| Crystal | Symmetry | Theory | Remark | Formation energy from the elements [eV per atom] |
|---|---|---|---|---|
| PbAt$_{2}$ | P6$_{3}$mc, No. 186 | mBEEF | doubtful: it includes the strain energy of another functional's geometry | -0.87 |